First-principles data

HSE predicts that AuPd2V (space group Fmmm) has a formation energy of -0.46 eV/atom.